According to ωB97X-D3(BJ), the transition state of the gas-phase oxidative addition MoCp2 + H2O → MoHCp2(OH) (singlet PES) has a O-H distance (breaking bond) of 1.33 Å, a O-H Mayer bond order (breaking bond) of 0.36, a Mo-O distance (forming bond) of 2.21 Å, a Mo-O Mayer bond order (forming bond) of 0.46, a Mo-H distance (forming bond) of 1.75 Å and a Mo-H Mayer bond order (forming bond) of 0.51.
According to ωB97X-D3(BJ), the reactant complex of the gas-phase oxidative addition RhCp(CO) + H2O → RhHCp(OH)(CO) (singlet spin state) has a O-H distance (bond that the reaction breaks) of 0.97 Å, a O-H Mayer bond order (bond that the reaction breaks) of 0.97, a Rh-O distance (bond that the reaction forms) of 2.22 Å, a Rh-O Mayer bond order (bond that the reaction forms) of 0.29, a Rh-H distance (bond that the reaction forms) of 2.67 Å and a Rh-H Mayer bond order (bond that the reaction forms) of 0.00.
According to ωB97X-D3(BJ), gaseous HOF⁻ (doublet, in loosely held pieces, anion of: hypofluorous acid) has a O-H distance of 1.102 Å, a O-F distance of 2.404 Å and a F-O-H angle of 0 degrees.
At the ωB97X-D3(BJ) level, the transition state for gas-phase oxidative addition of H₂O to Ru(CO)₄ to give RuH(OH)(CO)₄ (singlet PES) shows a O-H distance (breaking bond) of 1.43 Å, a O-H Mayer bond order (breaking bond) of 0.28, a Ru-O distance (forming bond) of 2.15 Å, a Ru-O Mayer bond order (forming bond) of 0.50, a Ru-H distance (forming bond) of 1.67 Å and a Ru-H Mayer bond order (forming bond) of 0.60.
At the ωB97X-D3(BJ) level, the gas-phase oxidative addition of CH₃OH to Rh(acac) to form RhH(CH₃O)(acac) (acac: acetylacetonate) shows a O-H distance (broken bond, in the product) of 2.61 Å, a O-H Mayer bond order (broken bond, in the product) of 0.00, a Rh-O distance (new bond in the product) of 1.98 Å, a Rh-O Mayer bond order (new bond in the product) of 0.69, a Rh-H distance (new bond in the product) of 1.49 Å and a Rh-H Mayer bond order (new bond in the product) of 0.98.
At the ωB97X-D3(BJ) level, the homogeneous gas reaction SiH(CH₃)₃ + OH → SiH(CH₂)(CH₃)₂ + H₂O (abstraction route) shows a O-H distance (new bond in the second product) of 0.96 Å, a O-H Mayer bond order (new bond in the second product) of 1.00 and a Hirshfeld charge on the O in the second product of -0.33 e.
At the ωB97X-D3(BJ) level, the abstraction reaction SiH(CH₃)₃ + O → SiH(CH₂)(CH₃)₂ + OH in the gas phase shows a O-H distance (new bond in the second product) of 0.98 Å, a O-H Mayer bond order (new bond in the second product) of 0.99 and a Hirshfeld charge on the O in the second product of -0.17 e.
At the ωB97X-D3(BJ) level, the transition state of the gas-phase oxidative addition Ir(EtCp) + CH3OH → IrH(CH3O)(EtCp) (along the triplet reaction path) shows a O-H distance (breaking bond) of 1.34 Å, a O-H Mayer bond order (breaking bond) of 0.37, a Ir-O distance (forming bond) of 2.06 Å, a Ir-O Mayer bond order (forming bond) of 0.54, a Ir-H distance (forming bond) of 1.68 Å and a Ir-H Mayer bond order (forming bond) of 0.61.
According to ωB97X-D3(BJ), the vapor-phase reaction of Ir(acac)(CO)₂ with CH₃OH to form the oxidative-addition product IrH(CH₃O)(acac)(CO)₂ (acac: acetylacetonate) has a O-H distance (broken bond, in the product) of 2.59 Å, a O-H Mayer bond order (broken bond, in the product) of 0.00, a Ir-O distance (new bond in the product) of 1.99 Å, a Ir-O Mayer bond order (new bond in the product) of 0.68, a Ir-H distance (new bond in the product) of 1.57 Å and a Ir-H Mayer bond order (new bond in the product) of 0.88.
At the ωB97X-D3(BJ) level, the reactant complex of the gas-phase oxidative addition Rh(acac)(CO) + H2O → RhH(acac)(OH)(CO) (singlet; acac: acetylacetonate) shows a O-H distance (bond that the reaction breaks) of 0.97 Å, a O-H Mayer bond order (bond that the reaction breaks) of 0.95, a Rh-O distance (bond that the reaction forms) of 2.14 Å, a Rh-O Mayer bond order (bond that the reaction forms) of 0.40, a Rh-H distance (bond that the reaction forms) of 2.46 Å and a Rh-H Mayer bond order (bond that the reaction forms) of 0.00.
According to ωB97X-D3(BJ), the reactant-complex minimum on the gas-phase potential energy surface for the oxidative addition Ni(CO)₃ + CH₃OH → NiH(CH₃O)(CO)₃ (singlet spin state) has a O-H distance (bond that the reaction breaks) of 0.96 Å, a O-H Mayer bond order (bond that the reaction breaks) of 0.97, a Ni-O distance (bond that the reaction forms) of 2.22 Å, a Ni-O Mayer bond order (bond that the reaction forms) of 0.17, a Ni-H distance (bond that the reaction forms) of 2.68 Å and a Ni-H Mayer bond order (bond that the reaction forms) of 0.00.